formula  symmetry  system  method  remark  result
FeCl2(10-14) surface  -  reaction Fe* + 2 Cl* + 2 HI(g) → Fe vacancy + FeI2(g) + 2 HCl(g) at a top Fe atom (originally bonded to 5 Cl), 1.50 nm^2 surface supercell  rev-vdW-DF2//r2SCAN+rVV10  r2SCAN+rVV10 missed its lab check on which materials etch; includes a rearrangement of the surface; its electronic state is in doubt; the vacancy's form may be peculiar to r2SCAN+rVV10  overall reaction energy per atom removed 1.33 eV
amorphous indium gallium zinc oxide with an atomic ratio of In:Ga:Zn = 10:1:1  -  In atom (bonded to 6 O; 2.70 Å from the defect) at an O vacancy holding two H (charge +2; as one H on metal and a hydroxyl; the missing O was bonded to 2 Ga and 1 Zn; nearest metals Ga at 1.8 Å, Zn at 1.9 Å, Ga at 2.8 Å, Ga at 3.2 Å and In at 3.5 Å)  HSE06 on r2SCAN geometries  such values missed their lab check, which had only other elements; a learned potential made the glass  quadrupole coupling C_Q of ¹¹⁵In -397 MHz
the aqueous conversion of [NiCl4(H2O)2]⁻ (octahedral, doublet) to [NiCl4(H2O)]⁻ (square pyramidal, doublet)  -  balanced by liquid water  ωB97M-V/SMD//B3LYP-D4 with no outer waters  not checked against measurements  standard Gibbs energy change at 25 °C -0.1 kJ/mol
clean hexagonal La2O3(0001) after uptake of 5.8 HCl/nm²  -  1.20 nm^2 surface supercell  r2SCAN+rVV10  a rebuilt layer, which a real surface needn't reach  shift of the vacuum level from the unmodified surface (against the potential deep in the slab) 1.19 eV
AlF3/α-AlF3(01-12) with one AlF3 unit added  -  ligand transfer F* + SiI(CH3)3 → I* + SiF(CH3)3, which hands I to the added Al atom (originally bonded to 5 F), 1.92 nm^2 surface supercell  transition-state theory on rev-vdW-DF2//r2SCAN+rVV10  r2SCAN+rVV10 missed its lab check on barriers; a higher saddle may lie on the way; a lower path may exist; the barrier may be largely the molecule's release from another site  log10 of the rate constant of crossing the barrier in s⁻¹ (from the adsorbed state, 150 °C) -6.8; log10 of the rate constant of crossing the barrier in s⁻¹ (from the adsorbed state, 250 °C) -2.9; log10 of the rate constant of crossing the barrier in s⁻¹ (from the adsorbed state, 350 °C) -0.3
cubic yttrium oxide  -  F–Al complex (F_O–Al_Y), charge -1, C1 symmetry, local vibrational mode: the 2nd highest of 2  RPBE at r2SCAN's lattice  its lab check passed, but had no case like this; the structure may be metastable in r2SCAN; may lie within the host's longitudinal optical band  harmonic wavenumber 638 cm-1
O vacancy near the interface of an Al2O3 and SiO2 bilayer on Si(001), Al2O3 outermost  -  interface 4 (bottom Si(001) face against a-SiO2), d = 2.6 Å into the SiO2, site bonded to 2 Si atoms  HISS  one site in one model; a metastable level in HSE06; the defect moves or rebonds away from this site; the same calculation in HSE06 missed its lab check  transition level above valence band of Si (+2/+1) 0.52 eV
monoclinic zirconia  P21/c  Ta–Sr complex (Ta_Zr–Sr_Zr), charge 0, spin 1/2, about C1 symmetry, nucleus: Sr with 7 O at 2.33 to 2.47 Å, part of the defect, 2.38 Å from the atom with the most spin  DD-PBE0 on HSE06 geometries  this charge is never the stable one; the sign means little, as η is near 1  quadrupole coupling eQVzz/h of ⁸⁷Sr 64.2 MHz
amorphous InGaZnO4 quenched at 3 K/ps  -  Ga atom (bonded to 4 O; 3.57 Å from the defect) at an O vacancy with one H 3.6 Å away (charge -1; as H on metal; the missing O was bonded to 2 In and 1 Zn; the metals nearest to the vacant site are Zn at 1.4 Å, Ga at 1.5 Å, In at 2.4 Å, Zn at 2.9 Å and Zn at 3.5 Å)  r²SCAN  such values missed their lab check; a learned potential made the glass; metals trap two of the electrons, and in HSE06 such forms are almost never as stable as charge +1  quadrupole coupling C_Q of ⁷¹Ga -28.5 MHz; field-gradient asymmetry η 0.74
non-crystalline SiBCN with 8 atom % H (represented by Si28B24N54C8H10)  -  reaction B-C + HBr → B-Br + H-C of one molecule with one B-C bond, at one representative 1.57 Å B–C bond, attacked B coordinated by 2 N and 1 C, leaving C by 2 B and 2 Si at 108°, 113° and 114° to that bond  rev-vdW-DF2 on r2SCAN+rVV10 geometries  barely checked against measurements; the glass is a bond-switching model; other bonds change too; this glass's gap and easiest reactions may be those of defects; probably about 0.2 eV too low, to judge by coupled cluster on molecules  transition-state energy (relative to the free gas and the empty glass) 3.49 eV; activation barrier (from the molecule's lowest state beside the bond) 1.39 eV
reaction Ru(cymene)(chd)* + O* → Ru(chd)* + cyclo[C(CH(CH3)2)CH(O)CHC(CH3)CHCH]* on Ru(0001) precovered with 5.0 O per nm²  -  1.59 nm² cell, chd: 1,3-cyclohexadiene, cymene: p-cymene  rev-vdW-DF2  this method missed its lab check on clean surfaces' barriers; only an estimate, as no saddle converged  activation barrier from the separately adsorbed reactants 1.67 eV
adsorbate-free Al (111) facet  -  O atom (bonded to 3 Al of the surface) of reacted W(CO)6 (split into C6O5W (on Al) and O (on Al)), coverage 0.91 × 10¹⁴ cm⁻²  r2SCAN+rVV10  other products may be lower  shortest bond length O-Al (to the surface) 1.82 Å; longest bond length O-Al (to the surface) 1.83 Å; height above the adsorbate-free surface's top heavy atom 0.9 Å
amorphous TiSi2O6  -  one NH3 molecule, at one cell's lowest site, centred 2.26 Å from the nearest atom of the undisturbed glass, closest contact H to O 1.79 Å  r2SCAN+rVV10  not checked against measurements; a learned potential made the glass; bonds of the glass change  solution energy (from the free gas, negative if bound) -1.67 eV; zero-point correction to the solution energy 0.14 eV
amorphous In-Zn-O with In:Zn = 1:3  -  O atom (bonded to 2 In and 1 Zn; 2.69 Å from the defect) at an O vacancy (charge 0; the missing O was bonded to 3 In and 1 Zn; nearest metals In at 1.8 Å, In at 2.0 Å, Zn at 2.5 Å, In at 2.7 Å and In at 3.5 Å)  HSE06 on r2SCAN geometries  such values missed their lab check; a learned potential made the glass; it may ionize in a larger cell  quadrupole coupling C_Q of ¹⁷O -2.80 MHz
wurtzite gallium nitride  -  Be–Al complex (Be_Ga–Al_Ga), total magnetization (μB): 1 for q = 0, 0 for q = -1  HSE  -  mass-weighted displacement ΔQ between the charge states (0/-1) 2.71 amu^½ Å; largest displacement of an atom between the charge states (0/-1) 0.46 Å
amorphous indium gallium zinc oxide with an atomic ratio of In:Ga:Zn = 1:2:1  -  Zn atom (bonded to 4 O; 3.46 Å from the defect) at an O vacancy holding one H (charge +1; as H on metal; the missing O was bonded to 1 In, 1 Ga and 1 Zn; nearest metals Ga at 1.8 Å, Zn at 2.3 Å, In at 2.6 Å, Ga at 3.2 Å and Zn at 3.3 Å)  r²SCAN  not checked against measurements; a learned potential made the glass; without the cell's charged background, about 0.2 eV higher per unit of positive charge; with the core hole its sign may differ  initial-state Zn 1s binding-energy shift (relative to its element's mean in the defect-free film) -0.27 eV; initial-state Zn 1s binding-energy shift (relative to the same atom without the defect) -0.10 eV
4H-silicon carbide  -  F–Be complex (F_C–Be_Si), 4H polytype, charge 0, spin 1/2, on the hexagonal site of Si and the quasi-cubic site of C, about C1 symmetry, nucleus: Be with 3 C at 1.79 to 1.80 Å, part of the defect, 3.58 Å from the atom with the most spin  DD-PBE0 on HSE06 geometries  this charge is never the stable one  isotropic ⁹Be hyperfine coupling a -0.38 MHz; axial ⁹Be hyperfine coupling b (A∥ = a + 2b) -0.40 MHz; quadrupole coupling eQVzz/h of ⁹Be 2.24 MHz; net spin on the atom (in its Voronoi cell) 0.022 electrons
As DB with one Al, one Ga and one In back bond near the Al2O3/As-terminated In0.5Ga0.5As(001) interface  -  1.1 Å into the In0.5Ga0.5As from interface 1, the upper As-terminated (001) face of In0.5Ga0.5As against Al2O3, total charge 0, reaction: As-H + H2O → As-OH + H2  HSE  one path at one site in one model; an end point may not be fully relaxed; may include a change elsewhere in the stack; the path dips below its end; not checked against measurements  energy of the final state relative to the neutral passivated site alone and H2O in the gas 1.49 eV
Si3N4 capped with SiO2  -  O atom (bonded to 3 Si at 1.74 to 1.96 Å; 4.2 Å from the defect's centre; 1.8 Å into the amorphous SiO2 from the interface) at an O vacancy (charge +2; 5.1 Å into the amorphous SiO2 from the interface) in a stack  r2SCAN ΔSCF on HSE06 geometries  atoms' shifts narrowly missed their lab check; one small model of the interface  core-level O 1s binding-energy shift (relative to the same atom without the defect) 2.83 eV
hydroxylated monoclinic HfO2(-111), with 2.3 terminal OH and 2.3 bridging OH per nm²  -  C atom (in C5CrO5; bonded to O and Cr; C-O 1.15 Å, C-Cr 1.84 Å) of the adsorbed product of the step Cr(CO)6 → Cr(CO)5* + CO, coverage 0.76 per nm²  HSE06 ΔSCF on r2SCAN+rVV10 geometries  its lab check passed, but had no case like this; the product may have lower forms; less sure, as electrons probably drifted into a level that the hole pulls down  core-level C 1s binding energy (from the vacuum level of the adsorbate-free surface, calibrated to one measured line) 292.21 eV
dissociation of adsorbed CH2CHCHCH into adsorbed CH2CHCCH and H on Rh(100)  -  -  rev-vdW-DF2  not checked against measurements  reaction energy (each species adsorbed separately) -0.34 eV
tetragonal niobium trialuminide (NbAl3)  I4/mmm  Cl interstitial, lowest-energy site, Cl coordinated by 5 Al and 1 Nb  r²SCAN  -  vibrational energy ħω of Cl in the fixed host (lowest of three modes) 31 meV; vibrational energy ħω of Cl in the fixed host (middle of three modes) 37 meV; vibrational energy ħω of Cl in the fixed host (highest of three modes) 46 meV
trigonal Ni2Al3  P-3m1  Pt on the Ni site  r²SCAN  -  Bader charge of Pt -3.80 e; magnetic moment of Pt 0 μB; relaxation volume 7.0 Å³; shortest Pt-Al distance 2.46 Å; shortest Pt-Ni distance 2.77 Å
exchange reaction SnH3Cl(g) + BH3(g) → SnH4(g) + BH2Cl(g)  -  -  transition-state theory with Eckart tunneling on PBE0-D3(BJ)//ωB97X-D3(BJ)  not checked against measurements; overstated, as the saddle lies below the reactants  log10 of the rate constant in cm³ molecule⁻¹ s⁻¹ (100 °C, high-pressure limit) -11.9; log10 of the rate constant in cm³ molecule⁻¹ s⁻¹ (200 °C, high-pressure limit) -12.0; log10 of the rate constant in cm³ molecule⁻¹ s⁻¹ (300 °C, high-pressure limit) -12.1; log10 of the rate constant in cm³ molecule⁻¹ s⁻¹ (400 °C, high-pressure limit) -12.2
Sn substituting for Cu at the Σ5 (310)[001] symmetric tilt grain boundary in θ-CuAl2  -  1.1 at/nm² of solute  r²SCAN  may include another fault beside the boundary  shortest Sn-Cu distance 2.44 Å; shortest Sn-Al distance 2.70 Å; Bader charge of the Sn solute -0.98 e; expansion normal to the boundary, relative to the clean one 0.12 Å
amorphous Al2O3 with a surface OH density of 7.2 nm⁻²  -  surface O atom (bonded to 3 Al; accepting an H bond from O; 2.9 Å below the adsorbate-free surface's top heavy atom) beside the adsorbed product of the step O-H* + TiCl4 → O-TiCl3* + HCl, coverage 0.90 × 10¹⁴ cm⁻²  PBEsol ΔSCF on r2SCAN+rVV10 geometries  its lab check passed, but had no case like this; one small patch, and a learned potential made the glass; the surface is metastable, as it has a lower form; the product may have lower forms  core-level O 1s binding energy (from the vacuum level of the adsorbate-free surface, calibrated to one measured line) 536.05 eV; core-level O 1s binding-energy shift (relative to the substrate's own line) 0.00 eV
HfC  Fm-3m  Ga on C's site  RPBE on r2SCAN geometries  not checked against measurements  solution energy (against bulk Ga and diamond) 3.89 eV
amorphous In-Ga-O with In:Ga = 1:5  -  Ga atom (bonded to 5 O at 1.88 to 2.02 Å), defect-free, melt-quenched sample 4  r2SCAN with semicore states  such values missed their lab check; a learned potential made the glass  quadrupole coupling C_Q of ⁷¹Ga -7.8 MHz
HfZrO4  Pc  Ge on Hf's site, net spin 1 μB at charge +1 and 0 μB at charge 0  r²SCAN  the host also self-traps holes; from an extrapolated curve; such barriers missed their lab check, and real ones can be far lower  classical capture barrier from the configuration-coordinate curves (hole capture at charge 0) 0.23 eV; Marcus capture barrier (hole capture at charge 0) 0.25 eV
five-coordinate site of ScF3(100)  -  ligand transfer F* + BCl3 → Cl* + BFCl2, which hands Cl to a top Sc atom (originally bonded to 5 F; already with 2 Cl in place of as many F), 1.62 nm^2 surface supercell  HSE06-D3(BJ)//r2SCAN+rVV10  r2SCAN+rVV10 missed its lab check on barriers; a higher saddle may lie on the way; other bonds change too; the saddle covers only a later part of the step  activation barrier (from the adsorbed state) 0.28 eV; transition-state energy (relative to the separated reactants) -0.99 eV; overall barrier (largest rise from any state to a later one, desorption included) 1.25 eV
orthorhombic molybdenum mononitride (MoN)  Pnma  cadmium impurity atoms dissolved, rich limits from the elemental reference phases or the onset of spontaneous vacancy formation, neglecting secondary compound phases  RPBE on r2SCAN geometries  the same calculation in r2SCAN missed its lab check; the perfect host can distort, which makes this less sure; this route is in doubt  equilibrium activation energy of diffusion by Mo vacancies, from its most stable site (Mo-rich) 2.85 eV; equilibrium activation energy of diffusion by Mo vacancies, from its most stable site (N-rich) 2.41 eV
trigonal ditungsten carbide (W2C)  P-31m  Ir on the W site, rich limits from the elemental reference phases or the onset of spontaneous vacancy formation, neglecting secondary compound phases  RPBE on r2SCAN geometries  not checked against measurements  solution energy (W-rich, Ir from bulk Ir) 1.09 eV; solution energy (C-rich, Ir from bulk Ir) 1.04 eV